{"compound": "bare Ti(0001) surface", "system": "Mo atom (in C4MoO4; bonded to 4 C, and to 2 Ti of the surface) of reacted Mo(CO)6 (split into C4MoO4 (on Ti), C (on Ti), O (on Ti) and CO (on Ti)), surface concentration Γ = 0.84 nm⁻²", "method": "r2SCAN ΔSCF on r2SCAN+rVV10 geometries", "remark": "its lab check passed, but had no case like this; its calibration, in a metal, may not carry over; other products may be lower; less sure for a transition metal in a compound", "Mo 3d5/2 binding energy (referenced to the Fermi level, calibrated to one measured line) [eV]": 227.83}